Computed values

Hf2MoN3 [Immm] by DFT (PBEsol) → density of states within about 0.2 eV of the Fermi level 0.366 states/eV per atom, shear modulus (Hill average) 115.4 GPa, Young's modulus (Hill average) 306.8 GPa, Poisson's ratio (Hill average) 0.330, longitudinal speed of sound in a polycrystal 6.019 km/s, transverse speed of sound in a polycrystal 3.034 km/s